First-principles data

DFT-r2SCAN predicts that triclinic InAl2GaAs3Sb (P1, #1) has a hole effective mass m_h* harmonically averaged over directions of 0.166 m₀.
DFT-r2SCAN predicts that hexagonal Ge3Hf3N8 (P-6, #174) (-3% biaxial strain in the (0001) plane, other dimensions held) has a hole effective mass m_h* harmonically averaged over directions of 1.415 m₀, a strain energy per atom of 25.85 meV per atom and an average in-plane stress (σ_xx + σ_yy)/2 (tensile > 0) of -8.355 GPa.
DFT-r2SCAN predicts that tetragonal zirconium orthogermanate (ZrGeO4) (I-4m2, #119) (at 2 GPa) has a hole effective mass m_h* harmonically averaged over directions of 5.050 m₀.
DFT-PBE predicts that a two-dimensional crystal of In2SeS (remark: doubtful) has a hole effective mass m_h* harmonically averaged over directions of 3.531 m₀.
vdW-DF-cx gives h-boron nitride (+2.4% biaxial strain in the (0001) plane) (remark: doubtful) a hole effective mass m_h* harmonically averaged over directions of 0.907 m₀.
DFT-PBE predicts that rhombohedral double perovskite Ba2BiTaO6 (-3% biaxial strain in the (0001) plane, other dimensions held) has a hole effective mass m_h* harmonically averaged over directions of 0.392 m₀ and an average in-plane stress (σ_xx + σ_yy)/2 (tensile > 0) of -10.51 GPa.
PBE+D3(BJ) gives trigonal tin titanium sulfide (SnTiS4) (P-3m1, #164) (remark: doubtful: the gap is so narrow that the bands may be inverted) a hole effective mass m_h* harmonically averaged over directions of 0.670 m₀.
DFT-r2SCAN gives Li2VNbO6 (P4/m) (on the lattice of Li2TaNbO6) (remark: doubtful) a hole effective mass m_h* harmonically averaged over directions of 1.834 m₀.